* Ca2ScTaO6 (space group Fm-3m), on the lattice of Ca2ScBiO6: QSGW calculated lowest direct band-gap energy E_dir 6.208 eV
* U2N2Se (space group P-3m1): r2SCAN meta-GGA DOS near E_F (about ±0.2 eV) 0.885 states/eV per atom, spin polarisation of the electronic states near the Fermi level 99.99 %, maximum site-projected spin moment 1.599 Bohr magnetons; vs measured: ordered moment 2.2 μB (for U, 4.2 K)
* TaW2Mo3 (space group I4/mmm): PET-MAD-S 1.6 (machine-learned potential) incompressibility 211 GPa
* As₄Ca (space group P2₁/c): PET-OMAD-S+D3(BJ) (machine-learned potential) average volume per atom 25 Å3/atom
* KNi₂P₂Sb₂ (space group Immm), shear strain of +1.5% between the [010] and [001] directions: optB88-vdW DOS near E_F (about ±0.2 eV) 0.428 states/eV per atom
* O₂PbS₂SrZn₂ (space group P3m1), +2.4% strain applied along the [112̄0] axis: HSE06 hybrid DFT onset energy of strong light absorption (abs. coeff. 10/μm) 4.007 eV, reflectance at 589 nm 17.07 %, index of refraction at 589 nm 2.408, extinction coefficient at 589 nm 0.000, index of refraction at 193 nm 2.314, extinction coefficient at 193 nm 1.507
* Fe2Co2Al3Si (space group P4mm): DFT (PBEsol) (remark: doubtful) net magnetization 0.0 μB/atom
* Al₄BaPbSe₄Te₄ (space group C222): vdW-DF-C09 ΔE_f -0.9 eV atom⁻¹
* C₈H₆N₂O₂Se₄ (space group P1̄), under biaxial strain of -0.8% in the (100) plane: DFT-LDA directionally averaged hole effective mass (harmonic mean) 0.459 m0
* CuHfZr (space group P4/nmm): r2SCAN meta-GGA DOS near E_F (about ±0.2 eV) 0.524 states/eV per atom
* Cd₈Se₃Te₅ (space group P3m1): HSE06 hybrid DFT calculated energy gap 1.1 eV
* Al₄B₃N₈Sc (space group P3m1): r2SCAN+D3(BJ) mass density 3.854 g/cm3, average nearest-neighbor distance 1.851 Å, lattice constant a 2.726 Å, lattice parameter c 19.91 Å, average Sc-site bond length (3 nearest neighbors) 2.111 Å